DFT results

Q: What does HSE06 hybrid DFT give for interstitial O (O(i)) in monoclinic zirconia (charge +1, spin 1/2, about C1 symmetry, nucleus: Zr with 7 O at 2.07 to 2.27 Å, 3.25 Å from the atom with the most spin) (remark: this charge is never the stable one; the isotropic part is numerically unsure by about 3 MHz; the isotropic part lacks core polarization)?
A: The principal ⁹¹Zr hyperfine value (smallest in size) is 2.23 MHz, the principal ⁹¹Zr hyperfine value (middle in size) is 3.22 MHz and the principal ⁹¹Zr hyperfine value (largest in size) is 3.29 MHz.